Simulation summary

ZnInGaO₄ (R3m, no. 160), Ca_In defect, single-mode RTA at T = 300 K, ordered approximant, net defect charge -1 e, 1×10²⁶ defects/m³, e-ph scattering omitted / r2SCAN + T-matrix and Boltzmann transport (remark: this method missed its lab check on dopants that give free carriers; the defect's scattering is probably a little low; the real, disordered material conducts heat much less well) / phonon mean free path (below which 50% of the heat is carried) 170 nm